Calculated properties

GGA-PBEsol gives full-Heusler CrCo2Si a formation energy of -0.4 eV per atom.
HSE03 predicts that the SnSi3(11-20) surface (No. 156) (6.1 Å slab, dangling bonds saturated with H) has an ionization potential of 5.4 eV.
GGA-PBE gives the wurtzite InP(10-10) surface (7.3 Å thick layer) a mean distance to the nearest neighbour of 2.519 Å, a distance between the film's outermost nuclei of 5.435 Å and a shortest distance between two atoms of 2.480 Å.
LDA predicts that Sn3Si5 (No. 146) has a density of states within about 0.4 eV of the Fermi level of 0.243 states/eV per atom.
LDA predicts that the (10-10) surface of YAgPb (P-62m) (13.1 Å film) (remark: doubtful) has a density of states within about 0.2 eV of the Fermi level of 0.307 states/eV per atom.
HSE06@PBE predicts that the phenacite-type Ge3N4(0001) surface (7.8 Å thick layer) has a calculated smallest direct gap of 1.853 eV.
vdW-DF-cx predicts that the (001) surface of Co (Fm-3m) (8.7 Å film) (remark: doubtful: it includes the strain energy of another functional's geometry) has a surface energy of 3.3 J/m². In experiments on Co (Fm-3m), the mean surface energy is 2.282 J/m² (high temperature, near melting point).
vdW-DF2 gives a neutral V_S center (site 2 of 3) in Hf3TiS8 (No. 10) (cell size N_atoms = 24) a net spin moment of the cell of 2 μB and a largest spin moment on one atom of 0.894 μB.
PET-OMat-S (machine-learned potential) gives Fe2Co2PtNi7 (Pmm2) a bulk modulus of 172 GPa.
r2SCAN+SOC gives the LaAgAl3(100) surface (No. 107) (6.6 Å thick layer) a density of states within about 0.2 eV of the Fermi level of 0.493 states/eV per atom.
GGA-PBE predicts that CSi3 (No. 10) has a calculated band gap of 0.0 eV.
rev-vdW-DF2 gives a neutral V_N center (site 2 of 2) in BN (No. 187) (48-site supercell, μ_B at the B-rich limit) a formation energy of 5.2 eV.